Relaxed structures from a DFT study of Cr on In's site in InAl7N8 (Cm)

They can include metastable forms and reference structures, such as a clean host or a free molecule. Learned potentials proposed many of the starting structures, and made any amorphous part.

A periodic cell (Al28CrIn3N32, charge -3, net moment 4 μB), relaxed in HSE06 with forces of up to 0.15 eV/Å left:
64
Lattice="-5.0701 6.3149 5.4776 5.0701 6.3149 -5.4776 -5.1002 6.3149 -5.4806" pbc="T T T"
Al -0.047 11.056 -8.237
N -0.73 9.491 -7.408
Al -2.615 9.468 -7.305
Al -2.499 12.618 -7.294
N -0.584 12.625 -7.253
Al -2.598 15.762 -7.333
Al -5.098 9.377 -5.455
N 2.115 9.432 -5.506
N -2.96 12.625 -5.458
In -5.07 12.657 -5.485
N -3.118 15.765 -5.457
Al -5.087 15.945 -5.486
N -2.867 6.335 -5.364
Al -0.142 6.318 -5.446
N 1.808 6.312 -5.439
N -3.135 9.493 -5.443
In 0.009 9.514 -5.444
Al -0.017 12.624 -5.391
Al 2.591 7.843 -4.556
N -0.661 7.822 -4.457
N -5.734 7.935 -4.496
Al -2.556 7.899 -4.506
N -5.705 10.924 -4.532
Al -2.511 11.06 -4.477
Al -2.527 14.203 -4.503
N -5.734 14.369 -4.512
N -5.761 17.331 -4.462
N -0.625 11.179 -4.373
Al -5.108 7.872 -2.779
N -3.191 4.71 -2.698
Al -0.014 4.749 -2.725
N 1.899 4.757 -2.704
N 1.91 7.841 -2.714
N -3.191 7.914 -2.694
Al -0.012 7.886 -2.728
Al -5.162 11.019 -2.746
N -3.252 11.017 -2.714
Al -5.168 14.239 -2.738
N -3.266 14.252 -2.739
Al 0.057 11.174 -2.488
N -0.709 6.315 -1.959
N -5.784 9.437 -1.958
N -0.952 12.698 -1.972
Al -2.509 3.138 -1.844
N -0.588 3.177 -1.823
Al -2.605 6.315 -1.838
N -0.604 9.437 -1.827
Al -2.506 9.481 -1.83
Al -7.777 12.563 -1.763
N -5.718 12.622 -1.845
Al -2.73 12.643 -1.81
N -3.123 6.31 0.02
In -5.069 9.466 -0.004
N -2.967 9.496 -0.001
Al -2.48 4.69 0.902
Al -2.509 7.921 0.941
Al -2.497 11.093 0.936
N -5.711 7.792 1.04
Al -7.643 11.064 0.955
N -5.745 11.131 1.025
N -3.063 4.66 2.654
N -3.154 7.898 2.728
Al -5.099 7.828 2.849
Cr -4.891 6.272 5.21

A periodic cell (Al28CrIn3N32, charge -3, net moment 4 μB), relaxed in HSE06 with forces of up to 0.11 eV/Å left:
64
Lattice="-5.0701 6.3149 5.4776 5.0701 6.3149 -5.4776 -5.1002 6.3149 -5.4806" pbc="T T T"
Al -0.047 11.059 -8.244
N -0.738 9.482 -7.436
Al -2.623 9.477 -7.313
Al -2.513 12.629 -7.299
N -0.595 12.63 -7.269
Al -2.623 15.781 -7.312
N -2.872 6.315 -5.468
N 1.843 6.315 -5.453
N -3.153 9.484 -5.454
In 0.006 9.48 -5.482
N 2.121 9.458 -5.48
In -5.077 12.63 -5.487
N -2.956 12.629 -5.462
N -3.152 15.776 -5.453
Al -0.11 6.314 -5.444
Al -5.121 9.392 -5.443
Al -0.037 12.63 -5.42
Al -5.12 15.867 -5.444
N -0.675 7.806 -4.452
Al -2.574 7.872 -4.538
Al 2.576 7.859 -4.543
N -5.761 7.972 -4.467
N -5.741 10.925 -4.487
Al -2.534 11.05 -4.509
Al -2.535 14.208 -4.509
N -5.74 14.335 -4.487
N -5.76 17.288 -4.468
N -0.655 11.157 -4.441
Al -5.117 7.887 -2.765
N -3.191 4.717 -2.708
Al -0.021 4.749 -2.721
N 1.896 4.764 -2.716
N -3.191 7.912 -2.709
Al -0.022 7.881 -2.721
N 1.895 7.865 -2.715
Al -5.119 11.022 -2.734
N -3.207 11.025 -2.714
Al -0.028 11.106 -2.652
Al -5.119 14.236 -2.734
N -3.207 14.236 -2.713
N -0.729 6.315 -1.961
N -5.809 9.462 -1.957
N -0.79 12.63 -1.97
Al -2.504 3.159 -1.829
N -0.588 3.167 -1.817
Al -2.618 6.315 -1.831
Al -2.505 9.471 -1.831
N -0.588 9.463 -1.817
Al -7.625 12.63 -1.804
N -5.676 12.63 -1.849
Al -2.613 12.63 -1.805
Cr -10.031 12.631 -0.09
N -3.142 6.314 0.033
In -5.061 9.465 -0.004
N -2.948 9.486 -0.003
Al -2.518 7.914 0.949
Al -7.644 11.074 0.94
Al -2.494 11.086 0.933
Al -2.519 4.716 0.95
N -5.725 7.788 1.037
N -5.745 11.138 1.026
N -3.165 4.746 2.749
N -3.164 7.884 2.747
Al -5.097 7.839 2.826

A periodic cell (Al28CrIn3N32, charge +3), relaxed in DD-RSH-CAM with forces of up to 0.15 eV/Å left:
64
Lattice="-5.0701 6.3149 5.4776 5.0701 6.3149 -5.4776 -5.1002 6.3149 -5.4806" pbc="T T T"
Al 0.005 11.084 -8.156
N -0.711 9.517 -7.472
Al -2.597 9.497 -7.328
Al -2.524 12.63 -7.299
N -0.595 12.63 -7.273
Al -2.597 15.763 -7.328
Cr -5.087 6.314 -5.463
N -3.356 6.315 -5.471
Al -0.088 6.314 -5.46
N 1.852 6.315 -5.453
N 2.118 9.438 -5.459
Al -5.07 9.5 -5.512
N -3.156 9.491 -5.465
In -0.02 9.486 -5.481
In -5.094 12.63 -5.472
N -2.983 12.629 -5.474
Al -5.069 15.758 -5.513
N -3.155 15.769 -5.464
N -5.635 7.73 -4.636
N -5.636 17.528 -4.635
N -0.739 7.777 -4.502
Al 2.468 7.852 -4.549
Al -2.596 7.963 -4.493
N -5.735 10.891 -4.475
Al -2.537 11.08 -4.51
Al -2.537 14.179 -4.51
N -5.735 14.369 -4.475
N -0.652 11.177 -4.404
Al -0.032 4.775 -2.753
Al -0.032 7.854 -2.752
N -3.186 4.715 -2.707
N 1.913 4.763 -2.748
Al -5.065 7.861 -2.68
N -3.186 7.914 -2.707
N 1.912 7.867 -2.749
Al -5.104 11.018 -2.727
Al 0.034 11.002 -2.697
N -3.164 11.055 -2.693
Al -5.104 14.242 -2.728
N -3.164 14.205 -2.693
N -0.703 6.314 -1.955
N -5.781 9.428 -1.993
Al -7.625 12.63 -1.909
Al -2.499 3.147 -1.815
N -0.577 3.174 -1.824
Al -2.581 6.315 -1.816
Al -2.498 9.483 -1.815
N -0.577 9.456 -1.825
N -5.724 12.63 -1.819
Al -2.682 12.63 -1.78
N -0.576 12.63 -1.611
N -3.126 6.315 0.036
In -5.089 9.46 -0.003
N -2.951 9.506 0.018
Al -5.079 6.315 0.078
Al -2.516 4.715 0.944
Al -2.517 7.914 0.945
Al -2.604 11.092 0.929
Al -7.666 10.983 0.984
N -5.81 11.167 0.975
N -5.723 7.767 1.073
N -3.157 4.738 2.764
Al -5.036 7.943 2.78
N -3.157 7.892 2.765

A periodic cell (Al28CrIn3N32, charge +2, net moment 1 μB), relaxed in DD-RSH-CAM with forces of up to 0.12 eV/Å left:
64
Lattice="-5.0701 6.3149 5.4776 5.0701 6.3149 -5.4776 -5.1002 6.3149 -5.4806" pbc="T T T"
Al -0.01 11.076 -8.189
N -0.718 9.511 -7.475
Al -2.607 9.491 -7.33
Al -2.527 12.631 -7.308
N -0.599 12.631 -7.289
Al -2.608 15.77 -7.329
Cr -5.1 6.316 -5.469
N -3.299 6.316 -5.471
Al -0.065 6.316 -5.461
N 1.877 6.316 -5.455
N 2.118 9.447 -5.465
N -3.155 9.487 -5.468
In -0.018 9.484 -5.488
N -2.985 12.631 -5.481
N -3.156 15.774 -5.467
Al -0.02 12.63 -5.418
N -5.641 7.789 -4.631
Al 2.505 7.861 -4.553
N -5.639 17.473 -4.631
N -0.729 7.777 -4.505
Al -2.598 7.93 -4.512
N -5.737 10.9 -4.478
Al -2.543 11.074 -4.518
Al -2.542 14.188 -4.518
N -5.737 14.361 -4.478
N -0.658 11.177 -4.42
Al -0.031 4.77 -2.756
N 1.912 4.761 -2.754
Al -0.031 7.862 -2.756
N 1.911 7.871 -2.754
N -3.191 4.719 -2.715
Al -5.08 7.87 -2.711
N -3.192 7.914 -2.715
Al -5.106 11.026 -2.728
Al 0.015 11.033 -2.696
N -3.171 11.053 -2.702
Al -5.105 14.235 -2.728
N -3.17 14.208 -2.701
N -0.708 6.316 -1.966
N -5.788 9.436 -1.996
Al -7.639 12.63 -1.87
Al -2.502 3.153 -1.825
N -0.58 3.171 -1.832
Al -2.59 6.316 -1.824
Al -2.502 9.479 -1.825
N -0.58 9.46 -1.832
N -5.724 12.631 -1.816
Al -2.636 12.63 -1.791
N -0.625 12.631 -1.671
Al 0.019 3.17 -0.023
N -3.135 6.316 0.029
In 0.002 6.316 -0.003
In -5.089 9.462 -0.009
N -2.953 9.499 0.013
Al 0.018 9.462 -0.023
Al -2.519 4.722 0.947
Al -2.519 7.909 0.947
Al -2.566 11.086 0.924
Al -7.667 11.016 0.964
N -5.798 11.17 0.973
N -5.727 7.768 1.058
N -3.165 4.743 2.76
Al -5.055 7.912 2.782
N -3.164 7.888 2.761

A periodic cell (Al28CrIn3N32, charge +1, net moment 2 μB), relaxed in DD-RSH-CAM with forces of up to 0.14 eV/Å left:
64
Lattice="-5.0701 6.3149 5.4776 5.0701 6.3149 -5.4776 -5.1002 6.3149 -5.4806" pbc="T T T"
Al -0.017 11.07 -8.214
N -0.717 9.507 -7.463
Al -2.609 9.488 -7.32
Al -2.515 12.63 -7.303
N -0.588 12.63 -7.279
Al -2.609 15.772 -7.32
N -3.232 6.314 -5.471
Al -0.057 6.315 -5.451
N 1.89 6.314 -5.455
Cr 5.059 6.314 -5.468
Al -5.096 9.455 -5.472
N -3.157 9.484 -5.46
In -0.015 9.479 -5.483
N 2.113 9.452 -5.464
In -5.093 12.63 -5.477
N -2.978 12.63 -5.473
Al -5.096 15.804 -5.473
N -3.157 15.776 -5.46
Al -0.021 12.63 -5.414
N -5.679 7.827 -4.579
N -5.679 17.432 -4.578
N -0.717 7.779 -4.49
Al -2.598 7.897 -4.528
Al 2.535 7.867 -4.542
N -5.74 10.904 -4.473
Al -2.542 11.063 -4.515
Al -2.542 14.197 -4.515
N -5.74 14.355 -4.473
N -0.658 11.172 -4.423
N -3.186 4.719 -2.71
Al -0.028 4.763 -2.746
N 1.908 4.761 -2.739
Al -5.087 7.875 -2.736
N -3.186 7.911 -2.711
Al -0.027 7.867 -2.745
N 1.909 7.869 -2.739
Al -5.106 11.025 -2.723
N -3.173 11.05 -2.699
Al 0.004 11.058 -2.685
Al -5.106 14.234 -2.722
N -3.174 14.209 -2.699
N -0.706 6.315 -1.959
N -5.788 9.438 -1.986
Al -2.499 3.156 -1.824
N -0.576 3.167 -1.822
Al -2.593 6.315 -1.822
Al -2.5 9.473 -1.823
N -0.577 9.463 -1.822
Al -7.633 12.63 -1.832
N -5.707 12.629 -1.816
Al -2.6 12.63 -1.796
N -0.63 12.63 -1.736
N -3.132 6.315 0.036
In -5.085 9.465 -0.005
N -2.957 9.493 0.013
Al -2.535 11.077 0.936
Al -2.523 4.719 0.956
Al -2.523 7.91 0.956
Al -7.668 11.047 0.951
N -5.787 11.166 0.987
N -5.728 7.773 1.055
N -3.164 4.744 2.767
Al -5.067 7.887 2.793
N -3.164 7.886 2.767

A periodic cell (Al28CrIn3N32, net moment 3 μB), relaxed in DD-RSH-CAM with forces of up to 0.14 eV/Å left:
64
Lattice="-5.0701 6.3149 5.4776 5.0701 6.3149 -5.4776 -5.1002 6.3149 -5.4806" pbc="T T T"
Al -0.026 11.06 -8.215
N -0.723 9.49 -7.448
Al -2.615 9.48 -7.312
Al -2.514 12.63 -7.299
N -0.593 12.63 -7.275
Al -2.614 15.779 -7.312
N -3.158 6.315 -5.473
N 1.921 6.315 -5.456
N -3.162 9.478 -5.456
In -0.006 9.467 -5.483
N 2.116 9.456 -5.465
In -5.091 12.63 -5.478
N -2.979 12.63 -5.467
N -3.162 15.782 -5.456
Al -0.041 6.315 -5.444
Al -5.11 9.434 -5.447
Al -0.027 12.63 -5.426
Al -5.109 15.825 -5.447
N -0.704 7.777 -4.48
N -5.699 7.884 -4.508
Al -2.598 7.874 -4.532
Al 2.562 7.879 -4.524
N -5.743 10.916 -4.476
Al -2.54 11.053 -4.521
N -0.658 11.157 -4.456
Al -2.54 14.207 -4.521
N -5.743 14.344 -4.476
N -5.699 17.375 -4.508
N -3.184 4.718 -2.704
Al -0.029 4.757 -2.738
N 1.9 4.76 -2.723
Al -5.097 7.885 -2.737
N -3.184 7.912 -2.705
Al -0.029 7.873 -2.737
N 1.9 7.87 -2.723
Al -5.11 11.026 -2.726
N -3.182 11.041 -2.708
Al -0.008 11.073 -2.709
Al -5.11 14.233 -2.726
N -3.182 14.218 -2.708
N -0.711 6.315 -1.957
N -5.793 9.454 -1.97
N -0.67 12.629 -1.894
Al -2.498 3.156 -1.825
N -0.577 3.159 -1.818
Al -2.601 6.315 -1.825
Al -2.498 9.473 -1.825
N -0.576 9.471 -1.817
Al -7.629 12.63 -1.813
N -5.69 12.63 -1.814
Al -2.58 12.629 -1.825
N -3.136 6.315 0.034
In -5.075 9.478 -0.006
N -2.954 9.489 0.012
Cr -0.03 12.629 -0.013
Al -7.669 11.07 0.946
Al -2.524 4.723 0.957
N -5.729 7.787 1.022
Al -2.524 7.907 0.957
Al -2.508 11.066 0.953
N -5.774 11.168 0.997
N -3.165 4.745 2.762
Al -5.078 7.87 2.769
N -3.165 7.885 2.761

A periodic cell (Al28CrIn3N32, charge -1, net moment 4 μB), relaxed in DD-RSH-CAM with forces of up to 0.18 eV/Å left:
64
Lattice="-5.0701 6.3149 5.4776 5.0701 6.3149 -5.4776 -5.1002 6.3149 -5.4806" pbc="T T T"
Al -0.044 11.042 -8.23
N -0.732 9.472 -7.433
Al -2.623 9.473 -7.309
Al -2.517 12.628 -7.303
N -0.6 12.628 -7.281
Al -2.62 15.785 -7.308
Cr -5.072 6.341 -5.504
N -3.027 6.323 -5.479
N 1.922 6.315 -5.452
N -3.161 9.482 -5.452
In -0.002 9.467 -5.483
N 2.109 9.469 -5.47
In -5.086 12.629 -5.488
N -2.976 12.632 -5.467
N -3.164 15.783 -5.454
Al -0.039 6.318 -5.442
Al -5.121 9.435 -5.438
Al -0.037 12.632 -5.432
Al -5.127 15.824 -5.437
N -0.679 7.785 -4.469
Al -2.575 7.873 -4.541
Al 2.577 7.89 -4.524
N -5.732 7.989 -4.463
N -5.743 10.938 -4.477
Al -2.535 11.053 -4.521
N -0.655 11.155 -4.463
Al -2.537 14.211 -4.521
N -5.744 14.318 -4.475
N -5.744 17.267 -4.471
N -3.189 4.719 -2.71
Al -0.025 4.756 -2.731
N 1.896 4.756 -2.717
Al -5.109 7.899 -2.743
N -3.186 7.911 -2.711
Al -0.024 7.875 -2.73
N 1.898 7.872 -2.716
Al -5.109 11.03 -2.727
N -3.19 11.032 -2.716
Al -0.022 11.082 -2.697
Al -5.109 14.228 -2.725
N -3.188 14.223 -2.715
N -0.719 6.315 -1.958
N -5.8 9.47 -1.955
N -0.708 12.619 -1.954
Al -2.504 3.157 -1.828
N -0.586 3.163 -1.82
Al -2.612 6.315 -1.83
Al -2.503 9.469 -1.827
N -0.585 9.463 -1.82
Al -7.617 12.633 -1.806
N -5.679 12.628 -1.82
Al -2.575 12.625 -1.827
N -3.147 6.312 0.03
In -5.075 9.478 -0.002
N -2.967 9.474 0.005
Al -7.653 11.078 0.938
Al -2.491 11.054 0.948
Al -2.522 4.728 0.957
N -5.728 7.791 1.018
Al -2.523 7.901 0.953
N -5.754 11.165 1.007
N -3.167 4.748 2.759
Al -5.093 7.852 2.785
N -3.169 7.882 2.754

A periodic cell (Al28CrIn3N32, charge -2, net moment 5 μB), relaxed in DD-RSH-CAM:
64
Lattice="-5.0701 6.3149 5.4776 5.0701 6.3149 -5.4776 -5.1002 6.3149 -5.4806" pbc="T T T"
Al -0.046 11.055 -8.242
N -0.73 9.477 -7.432
Al -2.618 9.474 -7.308
Al -2.513 12.63 -7.294
N -0.599 12.63 -7.269
Al -2.619 15.786 -7.307
N -2.86 6.315 -5.465
N 1.858 6.315 -5.453
N -3.155 9.483 -5.45
In -0.002 9.473 -5.48
N 2.102 9.466 -5.477
In -5.087 12.63 -5.483
N -2.978 12.63 -5.458
Al -0.098 6.315 -5.439
Al -5.124 9.396 -5.441
Al -0.036 12.629 -5.419
N -3.156 15.776 -5.45
Al -5.125 15.864 -5.441
N -0.671 7.804 -4.453
Al -2.568 7.87 -4.538
Al 2.575 7.867 -4.54
N -5.768 7.992 -4.457
N -5.742 10.93 -4.489
Al -2.532 11.051 -4.511
N -0.653 11.152 -4.454
Al -2.532 14.209 -4.511
N -5.741 14.33 -4.489
N -5.768 17.267 -4.456
Al -5.117 7.89 -2.765
N -3.188 4.72 -2.709
Al -0.017 4.751 -2.725
N 1.898 4.761 -2.705
N -3.189 7.909 -2.709
Al -0.017 7.879 -2.725
N 1.898 7.869 -2.706
Al -5.115 11.024 -2.737
N -3.205 11.022 -2.716
Al -0.028 11.102 -2.663
Al -5.115 14.235 -2.737
N -3.204 14.238 -2.716
N -0.718 6.315 -1.957
N -5.801 9.467 -1.955
N -0.787 12.63 -2.005
Al -2.505 3.161 -1.827
N -0.59 3.17 -1.82
Al -2.612 6.315 -1.832
Al -2.507 9.469 -1.827
N -0.591 9.459 -1.82
Al -7.617 12.63 -1.801
N -5.671 12.63 -1.848
Al -2.604 12.63 -1.812
Cr -10.062 12.629 -0.094
N -3.143 6.315 0.031
In -5.072 9.472 -0.003
N -2.969 9.479 0.001
Al -7.638 11.074 0.94
Al -2.495 11.078 0.938
Al -2.52 4.719 0.951
N -5.722 7.792 1.023
Al -2.519 7.911 0.952
N -5.74 11.141 1.025
N -3.163 4.745 2.749
N -3.163 7.885 2.749
Al -5.098 7.842 2.815

A periodic cell (Al28CrIn3N32, charge -3, net moment 2 μB), relaxed in DD-RSH-CAM:
64
Lattice="-5.0701 6.3149 5.4776 5.0701 6.3149 -5.4776 -5.1002 6.3149 -5.4806" pbc="T T T"
Al -0.061 11.072 -8.222
N -0.726 9.49 -7.429
Al -2.614 9.468 -7.304
Al -2.515 12.63 -7.281
Al -2.611 15.791 -7.304
N -0.601 12.633 -7.229
N -2.872 6.307 -5.465
Al -0.115 6.314 -5.463
In -0.015 9.491 -5.462
N 2.093 9.454 -5.484
In -5.081 12.636 -5.474
N 1.833 6.315 -5.449
N -3.106 9.494 -5.441
N -2.966 12.628 -5.446
Al -0.015 12.626 -5.369
N -3.094 15.757 -5.439
N -0.673 7.791 -4.47
Al -2.571 7.869 -4.545
Al 2.551 7.859 -4.532
N -5.713 10.884 -4.53
Al -2.507 11.058 -4.489
Al -2.504 14.198 -4.489
N -5.71 14.388 -4.53
N -5.793 7.926 -4.437
N -0.624 11.158 -4.4
N -5.786 17.361 -4.44
Al -5.126 11.006 -2.766
Al -5.126 14.257 -2.765
N -3.211 4.728 -2.718
Al -0.034 4.758 -2.728
N 1.886 4.761 -2.698
Al -5.132 7.877 -2.749
N -3.213 7.897 -2.718
Al -0.038 7.866 -2.733
N 1.881 7.867 -2.697
N -3.227 11.018 -2.716
N -3.226 14.24 -2.716
Al 0.009 11.091 -2.54
N -0.722 6.311 -1.952
N -0.854 12.63 -1.999
N -0.646 9.403 -1.858
N -5.791 9.458 -1.949
N -5.672 12.63 -1.876
Al -2.525 3.164 -1.839
N -0.637 3.214 -1.849
Al -2.614 6.313 -1.84
Al -2.527 9.461 -1.841
Al -7.619 12.628 -1.813
Al -2.652 12.63 -1.814
Al 0.013 2.978 -0.02
N -3.119 6.317 0.02
In -5.084 9.454 0.017
N -2.976 9.495 -0.005
Al 0.025 9.676 -0.037
Al -2.489 4.705 0.928
Al -2.486 7.93 0.928
Al -7.635 11.065 0.932
Al -2.52 11.089 0.945
N -5.737 11.15 1.013
N -5.691 7.78 1.077
N -3.106 4.74 2.715
N -3.113 7.89 2.717
Al -5.067 7.849 2.918
Cr -4.996 6.299 5.353

A periodic cell (Al28CrIn3N32, charge -3, net moment 4 μB), relaxed in DD-RSH-CAM with forces of up to 0.13 eV/Å left:
64
Lattice="-5.0701 6.3149 5.4776 5.0701 6.3149 -5.4776 -5.1002 6.3149 -5.4806" pbc="T T T"
Al -0.047 11.049 -8.229
N -0.736 9.475 -7.423
Al -2.621 9.475 -7.307
Al -2.512 12.63 -7.301
N -0.595 12.63 -7.272
Al -2.624 15.784 -7.312
N -2.876 6.327 -5.47
N 1.861 6.316 -5.455
N -3.158 9.483 -5.452
In 0.011 9.478 -5.469
N 2.127 9.462 -5.476
In -5.079 12.632 -5.484
N -2.957 12.63 -5.465
N -3.153 15.781 -5.452
Al -0.096 6.318 -5.44
Al -5.126 9.405 -5.44
Al -0.04 12.63 -5.421
Al -5.124 15.862 -5.442
Al -2.57 7.874 -4.535
Al 2.591 7.862 -4.546
N -5.74 7.967 -4.478
N -5.746 10.927 -4.481
Al -2.534 11.053 -4.511
Al -2.537 14.209 -4.515
N -5.745 14.333 -4.482
N -0.674 7.802 -4.45
N -0.657 11.158 -4.444
N -5.774 17.258 -4.438
Al -5.115 7.889 -2.768
N -3.189 4.716 -2.71
Al -0.021 4.753 -2.722
N 1.895 4.76 -2.711
N -3.19 7.911 -2.708
Al -0.019 7.881 -2.723
N 1.901 7.869 -2.716
Al -5.117 11.026 -2.733
N -3.204 11.026 -2.715
Al -0.029 11.109 -2.656
Al -5.117 14.236 -2.732
N -3.205 14.24 -2.717
N -0.725 6.317 -1.96
N -5.809 9.464 -1.966
N -0.785 12.646 -1.995
Al -2.501 3.16 -1.827
N -0.584 3.167 -1.821
Al -2.614 6.313 -1.833
Al -2.507 9.471 -1.828
N -0.593 9.462 -1.819
Al -7.62 12.632 -1.8
N -5.675 12.63 -1.842
Al -2.605 12.634 -1.812
Cr -10.071 12.564 -0.09
N -3.143 6.316 0.029
In -5.069 9.475 -0.011
N -2.957 9.48 -0.003
Al -7.64 11.084 0.937
Al -2.498 11.075 0.938
Al -2.522 4.721 0.954
N -5.729 7.794 1.022
Al -2.521 7.913 0.953
N -5.743 11.147 1.025
N -3.165 4.749 2.753
Al -5.102 7.848 2.801
N -3.17 7.883 2.754

A periodic cell (Al28CrIn3N32, charge -3, net moment 4 μB), relaxed in DD-RSH-CAM:
64
Lattice="-5.0701 6.3149 5.4776 5.0701 6.3149 -5.4776 -5.1002 6.3149 -5.4806" pbc="T T T"
Al -0.048 11.052 -8.241
N -0.738 9.477 -7.434
Al -2.622 9.475 -7.31
Al -2.512 12.63 -7.3
N -0.596 12.63 -7.273
Al -2.622 15.784 -7.309
N -2.867 6.314 -5.466
N 1.861 6.315 -5.454
N -3.156 9.479 -5.451
In 0.005 9.475 -5.48
N 2.118 9.464 -5.479
In -5.079 12.63 -5.485
N -2.957 12.63 -5.464
N -3.156 15.78 -5.452
Al -0.098 6.315 -5.438
Al -5.126 9.401 -5.44
Al -0.041 12.63 -5.422
Al -5.127 15.858 -5.44
Al -2.567 7.868 -4.535
Al 2.581 7.867 -4.543
N -5.759 7.986 -4.46
N -5.745 10.928 -4.482
Al -2.535 11.051 -4.513
Al -2.535 14.208 -4.513
N -5.745 14.332 -4.482
N -5.759 17.274 -4.461
N -0.671 7.802 -4.449
N -0.657 11.155 -4.449
Al -5.118 7.893 -2.763
N -3.192 4.719 -2.709
Al -0.019 4.75 -2.721
N 1.898 4.761 -2.713
N -3.191 7.911 -2.709
Al -0.019 7.879 -2.721
N 1.898 7.869 -2.713
Al -5.117 11.026 -2.734
N -3.205 11.022 -2.716
Al -0.031 11.105 -2.664
Al -5.117 14.234 -2.734
N -3.205 14.238 -2.717
N -0.726 6.315 -1.961
N -5.807 9.468 -1.957
N -0.789 12.629 -1.993
Al -2.506 3.16 -1.828
N -0.59 3.166 -1.819
Al -2.615 6.315 -1.833
Al -2.506 9.47 -1.827
N -0.589 9.464 -1.819
Al -7.621 12.629 -1.8
N -5.675 12.63 -1.842
Al -2.608 12.63 -1.812
Cr -10.056 12.631 -0.098
N -3.145 6.315 0.029
In -5.064 9.469 -0.002
N -2.952 9.48 -0.001
Al -7.637 11.076 0.943
Al -2.488 11.077 0.935
Al -2.521 4.72 0.953
N -5.727 7.789 1.029
Al -2.521 7.91 0.953
N -5.741 11.142 1.028
N -3.167 4.746 2.752
Al -5.101 7.84 2.814
N -3.167 7.883 2.752
